First-principles data

Q: What does r²SCAN+rVV10 give for Y2Se2S (#71)?
A: The hole mass along the a-axis is 0.25 m₀, the b-axis hole mass m_h,b is 0.77 m₀ and the c-axis hole mass m_h,c is 1.3 m₀.

Task: estimate the r²SCAN result for TiTa2Mo (#123).
Answer: Bader volume averaged over Ti sites 11.8 Å³, Bader volume averaged over Ta sites 19.3 Å³ and Bader volume averaged over Mo sites 18.1 Å³